Compound; Symmetry; System; Functional; Remark; ¹⁷O quadrupole coupling constant [MHz]; net unpaired spin inside the atomic Voronoi polyhedron [electrons]
monoclinic HfO2; P21/c; Ti on Hf's site, charge -1, spin 1/2, about C1 symmetry, nucleus: O with 3 Hf at 2.11 to 2.21 Å and 1 Ti at 2.19 Å, 2.19 Å from the atom with the most spin; r2SCAN on HSE06 geometries; -; 0.68; 0.016
low quartz (SiO2); -; hydrogen-fluorine pair (H_{i}–F_{O}), charge +1, spin 1/2, about C1 symmetry, nucleus: O with 2 Si at 1.61 to 1.62 Å, 2.27 Å from the atom with the most spin; r2SCAN on HSE06 geometries; this charge is never the stable one; -5.12; 0.032